First-principles data

detailed balance with unit sticking on rev-vdW-DF2 gives CH3C(CH2)OH adsorbed on Ru(10-15) (remark: this method missed its lab check on binding energies) a log10 of the rate constant for desorption in s⁻¹ at 200 °C of -2.5, a log10 of the rate constant for desorption in s⁻¹ at 300 °C of 0.9 and a log10 of the rate constant for desorption in s⁻¹ at 400 °C of 3.4. detailed balance with unit sticking on rev-vdW-DF2 predicts that the CH$_{3}$CH(CH$_{3}$)NH$_{2}$ adsorbate on the Ni/Si-terminated NiSi(111) facet (remark: this method missed its lab check on binding energies) has a log10 of the rate constant for desorption in s⁻¹ at 200 °C of 1.4, a log10 of the rate constant for desorption in s⁻¹ at 300 °C of 4.1 and a log10 of the rate constant for desorption in s⁻¹ at 400 °C of 5.9. detailed balance with unit sticking on optB88-vdW//rev-vdW-DF2 predicts that C2H2 adsorbed on Mo(110) (remark: the same calculation in rev-vdW-DF2 missed its lab check on binding energies) has a log10 of the rate constant for desorption in s⁻¹ at 200 °C of -24.9, a log10 of the rate constant for desorption in s⁻¹ at 300 °C of -17.6 and a log10 of the rate constant for desorption in s⁻¹ at 400 °C of -12.5. detailed balance with unit sticking on optB88-vdW//rev-vdW-DF2 gives SiFI3 adsorbed on Si-terminated tetragonal MoSi2(112) (remark: the same calculation in rev-vdW-DF2 missed its lab check on binding energies; an adsorbate has partly split) a log10 of the rate constant for desorption in s⁻¹ at 200 °C of -3.8, a log10 of the rate constant for desorption in s⁻¹ at 300 °C of -0.4 and a log10 of the rate constant for desorption in s⁻¹ at 400 °C of 2.0. detailed balance with unit sticking on rev-vdW-DF2 predicts that Al(acac)I2 adsorbed on Al/Ni-terminated NiAl(110) (acac: acetylacetonate) (remark: this method missed its lab check on binding energies) has a log10 of the rate constant for desorption in s⁻¹ at 200 °C of 9.4, a log10 of the rate constant for desorption in s⁻¹ at 300 °C of 11.4 and a log10 of the rate constant for desorption in s⁻¹ at 400 °C of 12.7. detailed balance with unit sticking on RPBE//rev-vdW-DF2 gives AlH2Cp adsorbed on Al/Rh-terminated RhAl(110) (remark: the same calculation in rev-vdW-DF2 missed its lab check on binding energies; some starts fell apart, so it may be short-lived) a log10 of the rate constant for desorption in s⁻¹ at 200 °C of 0.4, a log10 of the rate constant for desorption in s⁻¹ at 300 °C of 3.6 and a log10 of the rate constant for desorption in s⁻¹ at 400 °C of 5.9. detailed balance with unit sticking on r²SCAN+rVV10//rev-vdW-DF2 gives the Al(C$_{2}$H$_{5}$)Cl$_{2}$ adsorbate on the Al/Co-terminated CoAl(110) facet (remark: the same calculation in rev-vdW-DF2 missed its lab check on binding energies; some starts fell apart, so it may be short-lived; the slab's lower magnetic state isn't used) a log10 of the rate constant for desorption in s⁻¹ at 200 °C of -3.2, a log10 of the rate constant for desorption in s⁻¹ at 300 °C of 0.3 and a log10 of the rate constant for desorption in s⁻¹ at 400 °C of 2.8. detailed balance with unit sticking on RPBE//rev-vdW-DF2 gives AlH$_{2}$Br on the (110) surface of tungsten (remark: the same calculation in rev-vdW-DF2 missed its lab check on binding energies; some starts fell apart, so it may be short-lived) a log10 of the rate constant for desorption in s⁻¹ at 200 °C of -13.4, a log10 of the rate constant for desorption in s⁻¹ at 300 °C of -8.2 and a log10 of the rate constant for desorption in s⁻¹ at 400 °C of -4.5. detailed balance with unit sticking on rev-vdW-DF2 predicts that single-atom F adsorbate on the Rh(111) facet (remark: this method missed its lab check on binding energies) has a log10 of the rate constant for desorption in s⁻¹ at 200 °C of -25.5, a log10 of the rate constant for desorption in s⁻¹ at 300 °C of -18.5 and a log10 of the rate constant for desorption in s⁻¹ at 400 °C of -13.7. detailed balance with unit sticking on RPBE//rev-vdW-DF2 gives Al(CH$_{3}$CH(CH$_{2}$)CH$_{3}$)F$_{2}$(ads) on RuAl(100) with outermost Al layer (remark: the same calculation in rev-vdW-DF2 missed its lab check on binding energies) a log10 of the rate constant for desorption in s⁻¹ at 200 °C of 1.9, a log10 of the rate constant for desorption in s⁻¹ at 300 °C of 4.7 and a log10 of the rate constant for desorption in s⁻¹ at 400 °C of 6.7. detailed balance with unit sticking on RPBE//rev-vdW-DF2 gives CH$_{2}$CCH$_{2}$ on the (111) surface of iridium (remark: the same calculation in rev-vdW-DF2 missed its lab check on binding energies) a log10 of the rate constant for desorption in s⁻¹ at 200 °C of 2.0, a log10 of the rate constant for desorption in s⁻¹ at 300 °C of 4.7 and a log10 of the rate constant for desorption in s⁻¹ at 400 °C of 6.6. detailed balance with unit sticking on optB88-vdW//rev-vdW-DF2 gives Al(CH$_{3}$)I$_{2}$ adsorbed on the Al-terminated Al$_{3}$Ta(110) surface (remark: the same calculation in rev-vdW-DF2 missed its lab check on binding energies) a log10 of the rate constant for desorption in s⁻¹ at 200 °C of -4.6, a log10 of the rate constant for desorption in s⁻¹ at 300 °C of -0.7 and a log10 of the rate constant for desorption in s⁻¹ at 400 °C of 1.9.